We ran PET-OMAD-S (machine-learned potential) on the Pt-Zn-Ga compound Pt$_{4}$Zn$_{3}$Ga (Fmmm) and found that its cell volume per atom is 14 Å³ per atom.
When the Fe-Pd-Cu compound FePd$_{2}$Cu (I4/mmm) is calculated with GGA-PBEsol, the cell volume per atom is 13 Å³ per atom.
When the Mo-Ir-Co compound MoIr$_{2}$Co (Ama2) is calculated with GGA-PBEsol, the cell volume per atom is 13 Å³ per atom.
When the aluminum vanadium oxide AlV$_{3}$O$_{6}$ (Cm) is calculated with GGA-PBEsol, the cell volume per atom is 10 Å³ per atom.